We ran LAK on r²SCAN geometries on an O atom (neighbours Zn at 1.87 Å (which has 4 O), Zn at 1.97 Å (4 O), In at 2.06 Å (5 O); 2.54 Å from the defect) at interstitial H (charge 0; as H on metal; nearest metals Zn at 1.7 Å, In at 2.2 Å, Zn at 2.5 Å, Ga at 2.8 Å and In at 3.1 Å) in low-density a-InGaZnO₄ (ρ = 5.24 g/cm³) (remark: a learned potential made the glass; the structure isn't a minimum in HSE06; this form is never the stable one in HSE06) and found that its s-orbital spin population in the atom's PAW sphere is 0.004 electrons and its np↑ − np↓ within the atomic PAW sphere is 0.096 electrons.